Relaxed structures from a DFT study of P on C's site at the Si core of the 30° Shockley partial in SiC (F-43m)

They can include metastable forms and reference structures, such as a clean host or a free molecule. Learned potentials proposed many of the starting structures, and made any amorphous part.

The defect in the dipole's cell (C287PSi288, charge -1), relaxed in r2SCAN:
576
Lattice="16.4965 -15.1155 0.7512 15.6266 15.1155 -0.6638 0 0 12.3218" pbc="T T T"
C 9.616 7.21 -0.261
Si 20.334 5.352 -0.172
C 20.32 7.23 -0.175
Si 11.408 7.844 -0.186
Si 22.09 7.861 -0.229
C 11.429 9.744 -0.164
Si 13.27 2.822 -0.093
C 13.222 4.709 -0.145
C 18.569 4.718 -0.131
Si 15.001 5.336 -0.126
C 14.987 7.224 -0.135
Si 16.766 7.85 -0.132
C 16.774 9.737 -0.105
Si 13.227 10.366 -0.104
Si 18.55 10.362 -0.123
C 18.573 12.247 -0.069
Si 11.668 0.297 0.044
C 13.292 12.259 -0.022
Si 15.085 12.898 -0.011
C 9.975 -0.367 0.118
C 13.498 -2.838 0.169
Si 9.991 -2.253 0.233
Si 20.592 -2.182 0.194
C 22.52 -5.338 0.32
Si 8.254 -4.814 0.369
Si 24.309 -4.694 0.398
C 8.274 -2.995 0.364
C 24.324 -2.765 0.371
C 6.463 -5.391 0.454
Si 4.711 -2.235 0.55
Si 26.159 -2.162 0.668
C 4.738 -0.339 0.662
Si 3.054 0.319 0.747
C 31.694 -0.32 0.849
C 26.312 -0.277 0.95
Si 29.943 0.323 0.904
C 3.24 2.21 0.918
Si 5.064 2.819 0.98
Si 26.524 2.902 1.139
C 5.101 4.712 1.063
C 26.545 4.77 1.171
Si 6.91 5.314 1.193
Si 8.713 7.861 1.247
C 7.37 -0.503 1.264
C 8.787 2.141 1.321
C 24.752 2.35 1.252
C 10.529 4.694 1.331
Si 22.99 5.391 1.284
C 22.982 7.257 1.294
Si 10.571 2.802 1.388
Si 21.259 2.859 1.398
C 15.901 4.712 1.421
C 21.23 4.739 1.361
Si 12.317 5.327 1.381
Si 17.674 5.34 1.41
C 12.307 7.222 1.366
C 17.657 7.225 1.403
Si 14.095 7.846 1.404
Si 19.431 7.852 1.376
C 14.11 9.739 1.433
C 19.431 9.732 1.398
Si 15.897 10.367 1.448
C 23.084 -0.306 1.483
Si 19.586 0.327 1.546
C 14.177 2.194 1.47
C 19.508 2.212 1.458
Si 15.947 2.824 1.468
C 15.944 12.259 1.514
Si 17.729 12.894 1.5
C 12.523 -0.328 1.621
C 17.835 -0.315 1.579
Si 9.005 0.266 1.575
Si 14.277 0.308 1.582
Si 24.726 0.531 1.586
C 14.408 -12.899 1.696
Si 16.192 -12.268 1.676
C 16.234 -10.38 1.735
Si 18.022 -9.753 1.747
Si 16.219 -4.718 1.743
C 16.164 -2.834 1.692
Si 12.61 -2.211 1.71
Si 17.928 -2.201 1.687
Si 12.692 -9.732 1.782
C 12.691 -7.855 1.801
C 18.033 -7.864 1.77
Si 14.466 -7.229 1.771
Si 19.822 -7.239 1.806
C 14.445 -5.348 1.758
C 19.81 -5.347 1.784
Si 10.889 -4.733 1.82
Si 21.595 -4.714 1.833
C 10.854 -2.855 1.785
C 21.551 -2.822 1.763
Si 7.363 -2.303 1.845
Si 23.329 -2.16 1.814
C 23.419 -7.89 1.922
Si 9.135 -7.245 1.898
C 9.124 -5.379 1.912
C 25.224 -5.336 1.967
Si 5.578 -4.763 2.01
C 5.592 -2.893 2.039
Si 27.029 -4.731 2.115
Si 5.802 0.273 2.118
C 27.07 -2.833 2.194
Si 28.892 -2.215 2.268
C 2.195 -0.326 2.281
Si 0.451 0.317 2.331
C 29.034 -0.319 2.417
Si 27.3 0.329 2.506
C 5.991 2.151 2.51
C 27.38 2.228 2.646
Si 25.659 5.39 2.732
Si 7.821 2.741 2.785
Si 23.885 2.952 2.82
C 7.816 4.66 2.767
C 23.875 4.803 2.813
Si 9.609 5.314 2.842
C 9.612 7.223 2.809
C 22.157 2.234 2.932
C 13.22 4.705 2.936
C 18.57 4.721 2.949
Si 20.335 5.358 2.908
C 14.989 7.223 2.945
C 20.321 7.236 2.905
Si 11.405 7.851 2.892
Si 16.769 7.851 2.949
Si 22.093 7.869 2.851
C 11.424 9.751 2.913
Si 22.207 0.342 3.027
C 11.484 2.178 2.968
C 16.849 2.201 3.018
Si 13.264 2.816 2.99
Si 18.608 2.837 2.992
Si 15 5.334 2.955
C 16.781 9.74 2.975
Si 13.219 10.369 2.974
Si 18.561 10.367 2.957
C 13.266 12.264 3.048
C 18.607 12.258 3.009
C 15.184 -0.321 3.126
C 20.476 -0.305 3.107
Si 11.586 0.298 3.136
Si 16.933 0.315 3.105
Si 15.065 12.898 3.065
C 17.064 -12.903 3.205
Si 18.861 -12.273 3.217
C 13.506 -2.842 3.249
C 18.844 -2.832 3.246
Si 15.263 -2.204 3.218
C 9.791 -0.347 3.219
Si 13.532 -12.261 3.255
C 13.568 -10.374 3.306
C 18.908 -10.384 3.288
Si 20.705 -9.763 3.343
Si 15.349 -9.746 3.285
C 15.355 -7.861 3.307
Si 17.136 -7.232 3.307
C 11.785 -5.358 3.346
C 17.119 -5.348 3.292
Si 13.551 -4.721 3.299
Si 18.897 -4.717 3.306
Si 9.946 -2.22 3.318
Si 20.612 -2.189 3.258
C 10.031 -7.864 3.412
C 20.723 -7.867 3.36
Si 11.802 -7.232 3.353
Si 22.517 -7.241 3.433
C 22.523 -5.331 3.397
C 24.333 -2.752 3.401
C 6.456 -5.373 3.535
Si 8.219 -4.734 3.456
Si 24.315 -4.682 3.467
C 8.18 -2.818 3.457
Si 4.774 -2.244 3.626
Si 26.179 -2.183 3.734
C 4.951 -0.351 3.717
Si 3.154 0.304 3.809
C 31.66 -0.321 3.932
Si 24.768 0.529 3.948
C 26.418 -0.315 4.046
Si 29.912 0.321 3.989
C 3.265 2.198 3.991
Si 5.079 2.808 4.052
C 5.108 4.706 4.135
Si 26.535 2.906 4.22
C 24.779 2.343 4.337
C 26.549 4.773 4.251
Si 6.912 5.313 4.269
Si 8.713 7.863 4.321
C 8.753 2.122 4.419
C 10.521 4.684 4.409
C 21.228 4.739 4.438
Si 22.988 5.393 4.371
C 12.305 7.22 4.442
C 22.981 7.259 4.375
C 14.18 2.194 4.548
C 19.503 2.212 4.535
Si 10.557 2.788 4.473
Si 15.949 2.824 4.548
Si 21.255 2.86 4.471
C 15.901 4.711 4.502
Si 12.313 5.323 4.46
Si 17.674 5.339 4.491
C 17.656 7.224 4.485
Si 14.095 7.845 4.482
Si 19.43 7.85 4.458
C 14.11 9.739 4.508
C 19.429 9.73 4.483
Si 15.898 10.367 4.524
C 23.185 -0.266 4.578
Si 14.281 0.307 4.645
Si 19.572 0.325 4.626
C 15.946 12.259 4.581
Si 17.731 12.895 4.568
C 12.53 -0.331 4.669
C 17.825 -0.316 4.66
C 14.397 -12.9 4.776
Si 16.184 -12.267 4.756
C 16.231 -10.379 4.816
Si 18.019 -9.75 4.828
C 14.444 -5.348 4.841
Si 16.218 -4.719 4.824
C 10.855 -2.86 4.84
C 16.161 -2.835 4.771
C 21.563 -2.808 4.832
Si 12.61 -2.214 4.778
Si 17.924 -2.202 4.759
Si 23.351 -2.139 4.834
Si 8.934 0.258 4.826
Si 12.694 -9.73 4.863
C 12.692 -7.854 4.884
C 18.033 -7.861 4.851
Si 14.467 -7.228 4.852
Si 19.823 -7.236 4.886
C 19.813 -5.342 4.864
Si 10.89 -4.737 4.887
Si 21.601 -4.706 4.905
C 23.419 -7.89 5
Si 9.135 -7.247 4.96
C 9.125 -5.382 4.958
C 25.222 -5.334 5.046
Si 5.574 -4.769 5.102
Si 7.34 -2.297 5.106
Si 27.026 -4.732 5.198
C 5.58 -2.902 5.153
C 27.064 -2.834 5.285
C 2.207 -0.324 5.323
Si 28.885 -2.209 5.35
Si 0.458 0.317 5.383
Si 5.725 0.289 5.371
C 29.009 -0.313 5.519
Si 27.253 0.342 5.6
C 5.958 2.174 5.609
C 7.342 -0.492 5.686
C 27.378 2.233 5.73
C 7.81 4.665 5.848
Si 25.654 5.393 5.811
Si 7.801 2.754 5.875
Si 23.891 2.91 5.889
C 23.879 4.78 5.888
Si 9.609 5.307 5.919
C 9.617 7.21 5.879
Si 22.09 7.861 5.933
C 11.499 2.181 6.045
C 22.149 2.248 5.999
C 13.222 4.709 6.015
C 18.569 4.718 6.031
Si 15.001 5.336 6.035
Si 20.334 5.351 5.989
C 14.987 7.224 6.025
C 20.32 7.229 5.986
Si 11.408 7.846 5.969
Si 16.766 7.85 6.029
C 11.43 9.747 5.99
Si 13.227 10.368 6.049
Si 18.55 10.362 6.038
Si 22.224 0.379 6.063
C 16.849 2.199 6.1
Si 13.27 2.822 6.068
Si 18.608 2.834 6.073
C 16.774 9.738 6.055
C 18.573 12.247 6.091
C 13.291 12.261 6.113
Si 15.084 12.899 6.137
C 15.17 -0.32 6.21
C 20.485 -0.297 6.163
Si 11.669 0.297 6.205
Si 16.927 0.313 6.187
C 17.067 -12.904 6.277
Si 13.53 -12.261 6.337
Si 18.865 -12.275 6.291
C 13.498 -2.838 6.331
C 18.833 -2.833 6.316
Si 15.26 -2.204 6.299
Si 20.584 -2.181 6.306
C 9.975 -0.367 6.279
C 13.568 -10.375 6.387
C 18.909 -10.386 6.362
Si 20.706 -9.77 6.419
Si 15.348 -9.746 6.366
C 15.355 -7.862 6.387
C 20.723 -7.872 6.438
Si 11.798 -7.228 6.434
Si 17.135 -7.233 6.387
C 11.776 -5.351 6.427
C 17.119 -5.349 6.372
Si 13.547 -4.718 6.38
Si 18.895 -4.718 6.384
C 24.314 -2.754 6.441
Si 9.991 -2.253 6.394
C 10.022 -7.851 6.492
Si 22.515 -7.249 6.512
C 22.518 -5.337 6.476
Si 8.254 -4.815 6.53
Si 24.304 -4.689 6.539
C 8.274 -2.995 6.526
C 6.463 -5.391 6.616
Si 4.711 -2.235 6.711
Si 26.155 -2.161 6.809
C 4.738 -0.34 6.822
Si 3.053 0.318 6.907
C 31.691 -0.32 7.004
C 26.308 -0.279 7.117
Si 29.94 0.323 7.053
C 3.239 2.208 7.078
Si 5.063 2.816 7.14
C 5.1 4.707 7.223
Si 26.522 2.903 7.293
C 26.544 4.77 7.329
C 7.37 -0.503 7.425
C 24.751 2.346 7.416
Si 6.909 5.306 7.352
Si 22.991 5.39 7.446
Si 8.722 7.828 7.389
C 8.787 2.141 7.481
Si 10.57 2.802 7.547
C 10.527 4.694 7.488
C 21.232 4.734 7.521
Si 12.316 5.327 7.54
C 12.305 7.223 7.524
C 22.983 7.256 7.456
Si 19.431 7.851 7.538
C 23.054 -0.251 7.608
C 14.178 2.194 7.631
C 19.51 2.209 7.617
Si 15.948 2.824 7.63
Si 21.262 2.853 7.554
C 15.901 4.712 7.583
Si 17.674 5.339 7.572
C 17.656 7.225 7.565
Si 14.094 7.848 7.564
C 14.109 9.742 7.591
C 19.431 9.732 7.56
Si 15.897 10.368 7.607
Si 23.189 -2.077 7.724
C 17.838 -0.317 7.739
Si 9.005 0.266 7.735
Si 14.279 0.308 7.744
Si 19.589 0.324 7.7
Si 24.723 0.526 7.748
C 15.941 12.26 7.669
Si 17.728 12.894 7.658
Si 16.191 -12.269 7.834
Si 17.933 -2.202 7.843
C 12.524 -0.327 7.783
C 14.406 -12.899 7.853
C 16.232 -10.381 7.895
Si 18.02 -9.755 7.907
Si 12.691 -9.732 7.942
C 18.031 -7.866 7.931
Si 14.466 -7.229 7.931
C 19.808 -5.35 7.945
C 14.445 -5.348 7.919
Si 16.22 -4.718 7.904
C 10.855 -2.854 7.946
C 16.168 -2.835 7.851
C 21.502 -2.823 7.89
Si 12.611 -2.211 7.871
C 12.691 -7.855 7.961
Si 19.819 -7.243 7.965
Si 10.89 -4.734 7.981
Si 21.59 -4.723 7.98
Si 7.362 -2.304 8.006
C 23.417 -7.899 8.081
Si 9.135 -7.245 8.059
C 9.124 -5.379 8.073
C 25.238 -5.377 8.106
Si 5.577 -4.764 8.171
C 5.591 -2.893 8.201
Si 27.042 -4.739 8.275
C 27.115 -2.831 8.337
Si 5.801 0.271 8.278
Si 28.928 -2.214 8.406
C 2.194 -0.326 8.44
Si 0.45 0.317 8.489
C 29.044 -0.317 8.573
Si 27.321 0.354 8.651
C 5.99 2.149 8.671
C 27.385 2.242 8.8
Si 7.82 2.738 8.946
C 7.815 4.655 8.928
Si 25.66 5.389 8.893
Si 23.887 2.951 8.983
C 23.876 4.801 8.975
Si 9.61 5.306 9.003
C 9.613 7.213 8.971
Si 22.093 7.869 9.012
C 11.483 2.18 9.129
C 22.159 2.234 9.096
C 13.219 4.706 9.096
C 18.571 4.719 9.11
Si 14.999 5.334 9.116
Si 20.337 5.353 9.069
C 14.987 7.225 9.106
C 20.322 7.234 9.066
Si 11.406 7.845 9.053
Si 16.767 7.851 9.11
C 11.427 9.748 9.076
C 16.779 9.742 9.136
Si 13.225 10.37 9.135
Si 18.56 10.367 9.118
Si 22.203 0.349 9.195
C 16.852 2.199 9.179
Si 13.264 2.817 9.15
Si 18.611 2.834 9.153
C 13.274 12.267 9.209
C 18.604 12.259 9.17
Si 15.073 12.899 9.226
C 15.188 -0.321 9.288
C 20.477 -0.305 9.271
Si 11.586 0.299 9.297
Si 16.938 0.313 9.266
C 17.062 -12.905 9.364
Si 13.537 -12.255 9.413
Si 18.859 -12.277 9.377
C 18.904 -10.39 9.449
Si 15.35 -9.744 9.445
C 13.509 -2.842 9.41
C 18.846 -2.833 9.409
Si 15.267 -2.204 9.379
Si 20.607 -2.183 9.42
C 9.791 -0.346 9.38
C 13.57 -10.371 9.466
Si 20.699 -9.775 9.504
C 15.355 -7.86 9.467
C 20.711 -7.883 9.521
Si 11.803 -7.232 9.514
Si 17.136 -7.232 9.468
C 11.785 -5.358 9.506
C 17.119 -5.348 9.453
Si 13.552 -4.721 9.46
Si 18.897 -4.718 9.468
P 24.344 -2.724 9.527
Si 9.946 -2.22 9.479
C 10.031 -7.864 9.573
Si 22.499 -7.278 9.594
C 22.496 -5.372 9.561
Si 24.316 -4.918 9.642
Si 8.219 -4.734 9.617
C 8.18 -2.818 9.618
C 6.456 -5.373 9.696
Si 4.772 -2.244 9.787
Si 26.427 -2.105 9.934
C 4.95 -0.351 9.879
Si 3.152 0.303 9.97
C 31.664 -0.321 10.092
Si 24.777 0.518 10.121
C 26.47 -0.266 10.215
Si 29.92 0.324 10.15
C 3.263 2.196 10.152
Si 5.078 2.805 10.214
C 5.106 4.702 10.297
Si 26.54 2.907 10.382
C 26.551 4.773 10.412
Si 6.911 5.304 10.432
C 24.784 2.336 10.498
Si 22.989 5.393 10.532
C 22.981 7.258 10.536
Si 8.721 7.827 10.501
C 8.752 2.122 10.581
Si 10.556 2.788 10.635
Si 21.257 2.856 10.64
C 10.52 4.685 10.574
C 21.23 4.736 10.601
Si 12.313 5.322 10.622
C 12.304 7.219 10.606
C 17.656 7.224 10.645
Si 14.094 7.845 10.644
Si 19.43 7.85 10.618
C 19.428 9.729 10.644
C 14.18 2.194 10.709
C 19.506 2.21 10.699
Si 15.949 2.824 10.708
C 15.901 4.711 10.662
Si 17.674 5.339 10.651
C 14.109 9.74 10.672
Si 15.898 10.367 10.686
C 15.943 12.26 10.747
Si 17.73 12.896 10.731
C 12.531 -0.33 10.83
C 17.83 -0.317 10.824
C 23.176 -0.239 10.774
Si 14.282 0.307 10.805
Si 19.577 0.324 10.796
C 14.398 -12.897 10.936
Si 16.186 -12.267 10.916
C 16.167 -2.835 10.934
Si 12.611 -2.214 10.938
Si 17.931 -2.202 10.928
C 16.23 -10.379 10.977
Si 18.019 -9.751 10.989
Si 12.696 -9.729 11.025
C 12.692 -7.853 11.045
C 18.031 -7.862 11.012
Si 14.468 -7.227 11.013
Si 19.82 -7.24 11.049
C 14.445 -5.347 11.002
C 19.812 -5.345 11.027
Si 10.891 -4.737 11.048
Si 16.219 -4.718 10.986
C 10.856 -2.859 11.001
C 21.529 -2.813 11.021
Si 8.934 0.258 10.987
Si 9.135 -7.247 11.121
C 9.125 -5.383 11.119
Si 21.598 -4.716 11.081
C 23.418 -7.901 11.164
C 25.234 -5.376 11.234
Si 23.246 -2.071 11.227
Si 5.574 -4.769 11.263
C 5.579 -2.902 11.314
Si 7.339 -2.297 11.267
Si 27.04 -4.744 11.364
C 27.116 -2.838 11.482
Si 28.925 -2.207 11.536
C 2.207 -0.324 11.485
Si 0.458 0.317 11.547
Si 5.724 0.289 11.533
C 29.025 -0.311 11.687
C 7.341 -0.492 11.846
Si 27.28 0.364 11.781
C 5.958 2.174 11.77
C 27.387 2.246 11.897
Si 7.801 2.754 12.037
C 7.81 4.664 12.012
C 23.88 4.781 12.048
Si 25.655 5.392 11.973
Si 23.893 2.91 12.051
Si 9.609 5.307 12.089
C 11.499 2.181 12.207
C 22.151 2.248 12.177
Si 18.608 2.834 12.235
C 20.49 -0.297 12.339
Si 16.927 0.313 12.349
Si 22.231 0.379 12.276
C 16.848 2.199 12.261
C 17.066 -12.903 12.439
C 15.17 -0.32 12.37
Si 13.536 -12.256 12.501
Si 18.865 -12.275 12.452
C 13.571 -10.371 12.549
C 18.909 -10.386 12.524
Si 15.35 -9.744 12.528
C 15.356 -7.861 12.549
Si 17.136 -7.232 12.549
C 17.119 -5.348 12.534
Si 13.547 -4.718 12.54
C 18.837 -2.832 12.494
Si 15.26 -2.204 12.46
Si 20.706 -9.77 12.581
C 20.723 -7.872 12.599
Si 11.798 -7.228 12.595
C 11.776 -5.351 12.588
Si 18.896 -4.718 12.55
C 10.023 -7.851 12.653
Si 22.516 -7.249 12.677
